{"formula": "bare Ru(0001) versus methylated amorphous SiO₂ (a model of SiOCH), with 2.8 Si-CH₃ and 1.4 OH per nm²", "case": "initial uptake of tricarbonyl(trimethylenemethane)ruthenium after the inhibitor N,N-dimethylaniline (100 Pa; a full layer wherever it stays), precursor at 10 Pa", "xc": "transition-state theory on rev-vdW-DF2//r2SCAN+rVV10 (no better than guessing on published processes)", "remark": "this method missed its lab check on sticking probabilities; first steps on ideal surfaces, not a film's selectivity; one patch of a glass that a learned potential made; the slab may have a lower form; this approach missed its lab check on selectivity; uptake on Ru(0001) is rough; uptake on SiOCH may be too low", "log10 of the Ru(0001)/SiOCH uptake rate ratio at 150 °C": -5.5}